With PBE+D3, we obtain for CdAl11 (space group Amm2) a DOS near EF (about ±0.4 eV) of 0.383 states/eV per atom.
Calculations on Sr3Hf2SnO9 (space group P-3m1) (+0.8% biaxial strain in the (0001) plane) with PBEsol yield a calculated minimum direct band gap of 4.410 eV.
Calculations on ordered Mg0.5Zn0.5 (space group Pmma) with r2SCAN yield a wavenumber of the lowest-lying optical phonon at the Brillouin zone centre (negative if imaginary) of 86.36 cm^-1.
With PBE+D3(BJ), we obtain for WVSe4 (space group P-6m2) (on the lattice of WVS4) a net magnetic moment μ of 0.1 μB per atom.
With SevenNet-0 (machine-learned potential), we obtain for Mg2TlInI8 (space group Cmmm) a formation energy per atom of -0.9 eV/atom.
Calculations on LuZrPtAu3 (space group Cm) with PBE yield a shortest Pt–X distance (X in the first shell) of 2.787 Å and a longest Pt bond length in the first coordination shell of 3.067 Å.
Calculations on beta-cristobalite SiO2 (space group I-42d) (at 2.5 GPa) with PBE yield an ε(0) of 4. Experimentally, SiO2 (amorphous) at ambient pressure has a static permittivity of 3.78 (298 K).
With PET-OMAD-S (machine-learned potential), we obtain for LiCl (space group F-43m) (remark: doubtful: it includes the strain energy of another functional's geometry) a relative energy vs. the I4/mmm polymorph of -38.59 meV/atom.
With PBEsol, we obtain for Pt7Ni (space group P2/m) (+1% biaxial strain in the (001) plane) a longest Ni bond length in the first coordination shell of 2.772 Å and an ε⊥ (normal to the (001) plane) of -1.025 %.
Calculations on Hf2VMoSi4 (space group Pmmm) with PBE yield a formation energy per atom of -0.3 eV/atom.
With MACE-MPA-0 (machine-learned potential), we obtain for MgAs2O6 (space group P-42_1m) a formation energy per atom of -1.6 eV/atom.
With optB88-vdW, we obtain for Sc2RuBiO6 (space group R3) a DOS near EF (about ±0.2 eV) of 0.499 states/eV per atom, a spin polarisation in the vicinity of the Fermi level of -97.07 % and a largest atomic spin magnetic moment of 0.767 μB.